| compound | space group | method | remark | formation energy [eV per atom] |
|---|---|---|---|---|
| Cr4 La4 S1 Se1 | C2/m | DFT (r2SCAN) | not the ground state; doubtful | -0.4 |
| Ti3W3Ge2Si | P-62m | MACE-MPA-0 (machine-learned potential) | - | -0.4 |
| C1 Hf2 N3 Ta2 | Cmmm | DFT (LDA) | doubtful: it includes the strain energy of another functional's geometry | -1.5 |
| Mn1 O4 Pd1 | P-1 | rVV10 | - | -1.1 |
| ReMoSSe3 | P3m1 | optB88-vdW | doubtful: it includes the strain energy of another functional's geometry | -0.5 |
| Au2 Cu1 S4 Sb1 | I-42m | r²SCAN+SOC | - | -0.1 |
| Br3 Cs1 Pb1 | R-3c | DFT (PBEsol) | - | -1.4 |
| Cs1 Se4 Te1 Tl1 | Cm | DFT (PBEsol) | - | -0.4 |
| SrMg2SbBi | P3m1 | WC | - | -0.7 |
| N3 Nb1 V1 Zr1 | P-3m1 | hybrid DFT (HSE06) | doubtful: it includes the strain energy of another functional's geometry | -1.3 |
| Cs2FeF5 | P4/mmm | r²SCAN+rVV10 | - | -2.9 |
| K1 S1 Se1 Y1 | R3m | LAK | - | -2.1 |